Calculated properties

tetragonal Ga₄PAs₃ (No. 121), neutral P vacancy defect, 32-atom simulation cell by PBE+D3 (remark: doubtful) => net magnetic moment of the simulation cell (spin only) 0.000 Bohr magnetons, largest local spin magnetic moment μ_spin 0.000 Bohr magnetons
Sc3CuRu2 (P-3m1) by GGA-PBE => Drude plasma frequency for light polarized along c 3.442 eV, orientation-averaged ρλ product 18.76 10⁻¹⁶ Ω m², (ρλ)_ab 18.13 10⁻¹⁶ Ω m², ρλ figure of merit for c-axis transport 20.16 10⁻¹⁶ Ω m², energy relative to the composition-weighted average of ScRu and ScCu in their Pm3̄m forms -58.19 meV/atom, Poisson's ratio (Voigt–Reuss–Hill average) 0.311
monoclinic GaIn₄Sb₅ (No. 8) by r²SCAN => a 7.927 Å, unit-cell edge length b 22.88 Å, lattice parameter c 4.578 Å, calculated density 5.575 g/cm^3, nearest-neighbor distance averaged over all atoms 2.767 Å, avg. distance from Ga to its 4 NNs 2.692 Å
monoclinic Ge₃SiO₈ (No. 10), neutral O vacancy defect (site 4 of 4), 48-atom cell, chemical potentials of the pure elements by GGA-PBE => energy of formation 4.09 eV
marcasite-type RuP₂ (No. 58) by GGA-PBEsol => calculated largest E_g near the Fermi energy 0.439 eV, calculated energy of the lowest unoccupied state relative to the highest occupied state 0.439 eV [observed: optical gap 0.8 eV (300 K, direct)]
orthorhombic ZnNa₆Se₂S₂ (No. 36) by r²SCAN => calculated density 2.845 g/cm^3, nearest-neighbor distance averaged over all atoms 2.626 Å, a 9.085 Å, unit-cell edge length b 15.58 Å, lattice parameter c 7.017 Å, ⟨d_NN⟩ for Se 2.494 Å
orthorhombic BiSn (No. 64), (001) facet, 13.0 Å thick layer by PBE+D3 (remark: doubtful: it includes the strain energy of another functional's geometry) => surface energy 0.57 J/m²
tetragonal Mg₄SiGe (No. 123) by GGA-PBEsol => mean atomic volume 21.2 Å³ per atom